DFT results

## amorphous InGaZnO4 (cooled at 3 K/ps), O atom (bonded to 3 In and 1 Ga; 3.59 Å from the defect) at interstitial H (charge +1; as a hydroxyl; nearest metals Zn at 2.4 Å, In at 2.7 Å, Zn at 2.9 Å, Ga at 3.0 Å and Zn at 3.0 Å)
r²SCAN results
remark: such values missed their lab check; a learned potential made the glass; includes a lasting rearrangement of the glass
oxygen-17 quadrupolar coupling C_Q: -2.05 MHz
electric field gradient asymmetry parameter: 0.37

## V_O defect in the Pt(111)–m-HfO₂(010)–Pt(111) sandwich, interface #2, 9.7 Å from the electrode's outermost atomic layer, in the monoclinic phase of HfO₂, CN = 3 (Hf), 9.4×10¹³/cm²
LAK results
remark: one site in one model; includes a wider rearrangement of the stack; a lone defect's would differ; includes a false magnetism of the electrode; far spins add noise; not checked against measurements
E^f at E_F of the metal electrode, vs. O₂ molecules: 5.42 eV
reaction energy for O scavenging from this site by the electrode, interstitial incorporation in its interior (negative = exothermic): 6.69 eV
ΔE_seg of O from this site to the nearer interface (negative = favourable): 2.94 eV